According to r2SCAN+rVV10, SiH2 adsorbed on β-Si3N4(0001) with 6.0 NH2 and 6.0 NH per nm² (coverage 0.67 per nm², intact) has a length of the shortest adsorbate-to-surface Si-N bond of 1.97 Å and a largest adsorption-induced change in Si-H bond length of 0.011 Å. At the vdW-DF2 level, SiH4 on clean β-Mo2N(001) (non-dissociative adsorption, θ = 0.69 nm⁻²) (remark: the surface is metastable, as it has a lower form; at best metastable, as a reacted form is lower in r2SCAN+rVV10) shows a length of the shortest adsorbate-to-surface Si-N bond of 1.76 Å. At the rev-vdW-DF2 level, SiH3(NMe2) adsorbed on bare cubic TaN(100), distorted (non-dissociative adsorption, θ = 0.65 nm⁻²) (remark: the thin slab distorts; the surface is metastable, as it has a lower form) shows a length of the shortest adsorbate-to-surface Si-N bond of 1.76 Å.